Simulation summary

We ran r2SCAN+rVV10, for the best-conducting or the mean polarisation on Ti5Sc2Ge2N10 [P-3m1, #164] and found that its energy of the lowest-lying plasmon mode for the most conducting or the mean polarization is 1.82 eV. When GeTe3O8 [Ia-3, #206] is calculated with r2SCAN, without spin-orbit coupling, over all directions, the effective mass of electrons is 1.33 m_e. We ran a learned potential, harmonic, on a structure that the potential relaxed and DFT didn't on Hg9Ag2La [I4_1/amd, #141] (element: La) and found that its frequency of the softest zone-centre optic mode with a machine-learning interatomic potential (negative when imaginary) is -20 cm⁻¹, its ML-potential frequency of the top Gamma-point phonon excluding the LO shift is 154 cm⁻¹, its MLIP-predicted frequency of the softest cell-doubling mode (negative for an unstable mode) is -12 cm⁻¹, its MLIP minimum phonon frequency ω_min (negative if imaginary, otherwise 0) is -20 cm⁻¹ and its highest phonon wavenumber calculated with a machine-learning force field is 156 cm⁻¹. When Ba2SrY2Cu2PtO10 [C2/m] is calculated with r2SCAN+U, the total magnetic moment per atom is 0.0 μB per atom. When ReSeS [C2/c] is calculated with vdW-DF-cx, the calculated offset of the lowest direct gap above the band gap E_g in a free-standing single layer is 0.03 eV, the monolayer ionization potential is 5.37 eV, the vacuum level difference across the freestanding monolayer is 0.00 eV, the calculated band gap shift of the free-standing single layer relative to the bulk is 0.15 eV and the areal magnetization of an isolated monolayer is 0 μB per nm². We ran Boltzmann equation in the hybrid HSE06 on FeKOS [Cmcm, #63] (temperature: 300) (remark: without scattering by spins) and found that its Tr(κ_ph)/3 at 300 K at the HSE06 level is 2.98 W/(m·K), its phonon thermal conductivity κ_ph in the direction where it is lowest, from the Boltzmann equation with HSE06 at 300 K is 0.94 W/(m·K) and its highest-to-lowest directional ratio of lattice thermal conductivity κ_l at 300 K obtained by solving the BTE with HSE06 is 5.86. We ran r²SCAN on AlInMgS4 [I-4, #82] and found that its total magnetic moment per atom is 0.0 μB per atom. We ran HSE06 on In4Se2S [Pnnm, #58] and found that its calculated minimum direct band gap is 0.64 eV. We ran Boltzmann equation in PET-MAD, on a structure that the potential relaxed and DFT didn't on AlZnON [Pmc2_1, #26] (temperature: 300, grain: 20) and found that its mean lattice thermal conductivity κ_L at 300 K (BTE, machine learning potential) is 29.03 W/(m·K), its maximum directional lattice thermal conductivity κ_lat at T = 300 K (BTE with MLIP force constants) is 33.22 W/(m·K), its smallest principal value of the MLIP-based BTE lattice thermal conductivity tensor at 300 K is 26.38 W/(m·K), its max-to-min anisotropy ratio of the phonon thermal conductivity at 300 K from BTE calculations with a machine-learned force field is 1.26, its average lattice thermal conductivity without isotope scattering at 300 K from the Boltzmann transport equation with a machine-learned interatomic potential is 30.27 W/(m·K) and its MLIP-BTE average phonon linewidth normalized by frequency at 300 K is 0.98 %. When Fe2TiSn [Fm-3m] (temperature: 300) is calculated with Boltzmann equation in PET-MAD, on a structure that the potential relaxed and DFT didn't, the mean lattice thermal conductivity κ_L at 300 K (BTE, machine learning potential) is 25.01 W/(m·K), the maximum directional lattice thermal conductivity κ_lat at T = 300 K (BTE with MLIP force constants) is 25.01 W/(m·K), the smallest principal value of the MLIP-based BTE lattice thermal conductivity tensor at 300 K is 25.01 W/(m·K), the max-to-min anisotropy ratio of the phonon thermal conductivity at 300 K from BTE calculations with a machine-learned force field is 1.00, the average lattice thermal conductivity without isotope scattering at 300 K from the Boltzmann transport equation with a machine-learned interatomic potential is 28.02 W/(m·K) and the MLIP-BTE average phonon linewidth normalized by frequency at 300 K is 0.30 %. When MgIn2SnO6 [R3] is calculated with HSEsol, the total magnetic moment per atom is 0.0 μB per atom. When InMg2AgTe4 [I-42m, #121] is calculated with r2SCAN+rVV10, the calculated minimum direct band gap is 1.64 eV.